Calculated properties

[transition-state theory on r2SCAN+rVV10 (no better than guessing on published processes)] Cu(111) (bare) versus the hydroxylated monoclinic ZrO₂(1̄11) surface (4.5 bridging OH groups per nm²), initial uptake of HfCl4 after the inhibitor 3-hexyne (100 Pa; a full layer wherever it stays), 10 Pa precursor partial pressure (remark: this method missed its lab check on sticking probabilities; first steps on ideal surfaces, not a film's selectivity; the limits are for a further step that takes 1 s or no time; this approach missed its lab check on selectivity; uptake on Cu(111) is rough; uptake on ZrO2 is rough): lower limit of log_10[R_uptake(Cu(111))/R_uptake(ZrO₂)] at 250 °C = -10.5, lower limit of log_10[R_uptake(Cu(111))/R_uptake(ZrO₂)] at 350 °C = -11.3, upper limit of log10(R_Cu(111)/R_ZrO₂) for uptake at 250 °C = -0.1, upper limit of log10(R_Cu(111)/R_ZrO₂) for uptake at 350 °C = -0.3